Calculated properties

AgGe₂As₃ (space group #9), for T = 300 K; DFT (r2SCAN); cubic forces at classical thermal displacements percent of harmonic: 18; four phonon percent of heat carrying phonons scattering: 12